Computed values

r2SCAN gives Ti5Ni4Pd2Al in Imm2 a density of 7.129 g/cc, a mean NN distance of 2.540 Å, a unit-cell edge length a of 4.129 Å, a unit-cell parameter b of 12.04 Å, a lattice parameter c of 6.691 Å and an average distance d_avg from Ni to the 13 nearest atoms of 2.736 Å.

HSE06 predicts that Zr5GeN8 in I-4 has a density of 6.813 g/cc, a mean NN distance of 2.080 Å, a unit-cell edge length a of 6.717 Å, a lattice parameter c of 6.922 Å, an average distance d_avg from Zr to the 8 nearest atoms of 2.378 Å and an average distance d_avg from Ge to the 8 nearest atoms of 2.341 Å.

r2SCAN gives Mo2As3P in P1 a density of 7.506 g/cc, a mean NN distance of 2.400 Å, a unit-cell edge length a of 6.037 Å, a unit-cell parameter b of 6.168 Å, a lattice parameter c of 6.168 Å and an average distance from P to the nearest atom of 2.315 Å.

r2SCAN gives Hf3Ir3Co3AlIn2 in Imm2 a density of 13.54 g/cc, a mean NN distance of 2.684 Å, a unit-cell edge length a of 4.464 Å, a unit-cell parameter b of 13.40 Å, a lattice parameter c of 6.336 Å and an average distance d_avg from Al to the 8 nearest atoms of 2.666 Å.

r2SCAN predicts that Mg4Sc6HfZr in I4/mmm has a density of 3.742 g/cc, a mean NN distance of 3.174 Å, a unit-cell edge length a of 4.612 Å, a lattice parameter c of 26.57 Å, an average distance d_avg from Hf to the 12 nearest atoms of 3.196 Å and an average distance d_avg from Zr to the 12 nearest atoms of 3.196 Å.

r2SCAN predicts that Hf8Co4Sn3Sb in Cm has a density of 11.46 g/cc, a mean NN distance of 2.587 Å, a unit-cell edge length a of 11.36 Å, a unit-cell parameter b of 7.404 Å, a lattice parameter c of 8.131 Å and a lattice parameter β (conventional cell) of 114.9 °.

r2SCAN predicts that Co4Se7S in R3 has a density of 7.137 g/cc, a mean NN distance of 2.365 Å, a unit-cell edge length a of 8.111 Å, a lattice parameter c of 10.05 Å, an average distance d_avg from S to the 4 nearest atoms of 2.371 Å and an average distance d_avg from Se to the 4 nearest atoms of 2.427 Å.

r2SCAN+D3(BJ) gives HfZr2S2TeSe3 in Cm a density of 5.682 g/cc, a mean NN distance of 2.627 Å, a unit-cell edge length a of 14.19 Å, a unit-cell parameter b of 3.773 Å, a lattice parameter c of 8.963 Å and a lattice parameter β (conventional cell) of 105.9 °.